First-principles data

| compound | system | functional | remark | band position (harmonic approximation) [cm-1] |
|---|---|---|---|---|
| amorphous SiO2 slab bearing 4.1 OH per square nanometer of surface | band of the bend of OH bonded to Hf (mixed with the torsion of OH bonded to Si; one mode per cell) at the reacting site before the step O-H* + O-Hf(OH)3* → (O)2Hf(OH)2* + H2O (earlier: HfCl4 binds at O-H and loses Cl as HCl, then H2O replaces the grafted group's Cl with OH, releasing HCl (three times)), 1.5 nm² cell | rev-vdW-DF2 | such values missed their lab check in r2SCAN+rVV10; one small patch, and a learned potential made the glass; less sure, as it couples to atoms that were held | 637 |